Compound & System & Method & Minimum F-Mo distance [Å] & Bader charge of the F solute [e] & Atomic volume of the F solute (Voronoi) [Å^3] \\
\hline
interstitial F impurity at the asymmetric Σ75 grain boundary (3 -4 0)/(2 -11 10) of bcc Mo, misorientation angle 52.2° & position 16 in the MLIP stability order of 129 sites (most stable = 1), coverage of 0.67 solute atoms per nm² & DFT (r2SCAN) & 2.12 & -0.81 & 13.6 \\